Computed values

## Sc8AlInN10 in P2/m, #10
DFT (PBEsol) results
remark: doubtful: it includes the strain energy of another functional's geometry
energy of mixing from Sc4InN5 and Sc4AlN5 in the R-3m structure: 12.19 meV/atom